Calculated properties

MACE-MPA-0 (machine-learned potential) gives LaYO3 (space group P-3m1) (+2.4% biaxial strain in the (0001) plane) a strain energy per atom of 11.59 meV atom⁻¹ and a ⟨σ∥⟩ (tension positive) of 4.881 GPa.
PBEsol predicts that BaZn2Sn2 (space group P4/nmm) ((001) plane strained biaxially by +1%) has a strain energy per atom of 0.767 meV atom⁻¹ and a ⟨σ∥⟩ (tension positive) of 0.762 GPa.
PET-OMAD-S+D3(BJ) (machine-learned potential) gives BiSb3Se3Te3 (space group R3m) (-2.25% biaxial strain in the (001) plane) a strain energy per atom of 4.611 meV atom⁻¹ and a ⟨σ∥⟩ (tension positive) of -1.279 GPa.
PET-OMat-S (machine-learned potential) predicts that beta-Y2Si2O7 (space group C2/m) (+3% uniaxial strain along [001]) has a strain energy per atom of 4.426 meV atom⁻¹ and a uniaxial normal stress (compression negative) of 3.650 GPa.
r2SCAN predicts that tetragonal BTO (space group P4mm) ((110)-plane biaxial strain: +2.4%, cell clamped out of plane) has a strain energy per atom of 13.61 meV atom⁻¹ and a ⟨σ∥⟩ (tension positive) of 6.580 GPa.
PET-OMat-S (machine-learned potential) gives Ca2HgSb (space group Fm-3m) (+3% biaxial strain in the (111) plane, other dimensions held) a strain energy per atom of 11.54 meV atom⁻¹ and a ⟨σ∥⟩ (tension positive) of 2.017 GPa.
r2SCAN gives In3Ga2P2As3 (space group R3m) ((0001) plane strained biaxially by +1%) a strain energy per atom of 2.102 meV atom⁻¹ and a ⟨σ∥⟩ (tension positive) of 1.332 GPa.
WC predicts that Hg4Zn4S5Se3 (space group Cm) (uniaxially strained by +2% along [100]) has a strain energy per atom of 1.435 meV atom⁻¹ and a uniaxial normal stress (compression negative) of 1.056 GPa.
PBEsol gives Ba2HfZrO6 (space group P4/mmm) (uniaxially strained by +1.5% along [001]) a strain energy per atom of 2.761 meV atom⁻¹ and a uniaxial normal stress (compression negative) of 4.172 GPa.
PET-OMat-S (machine-learned potential) predicts that WTiSi2 (space group Pmc21) (+0.75% uniaxial strain along [010]) has a strain energy per atom of 0.797 meV atom⁻¹ and a uniaxial normal stress (compression negative) of 2.431 GPa.
SevenNet-0 (machine-learned potential) predicts that PdNi3Ge4 (space group Pm) (uniaxially strained by -0.75% along [001]) has a strain energy per atom of 0.142 meV atom⁻¹ and a uniaxial normal stress (compression negative) of -0.418 GPa.
PBE+D3(BJ) predicts that NbW3S5Se3 (space group Pm) ((001) plane strained biaxially by +0.75%) has a strain energy per atom of 1.424 meV atom⁻¹ and a ⟨σ∥⟩ (tension positive) of 1.831 GPa.